Crystal  Space group  Method  Remark  Energy of mixing from MgGeO3 and MgSnO3 in the Cmcm structure [meV/atom]
monoclinic SnMg2GeO6  C2/m, monoclinic  GGA-PBEsol  doubtful: the cell and its end members may not have kept one structure  11.78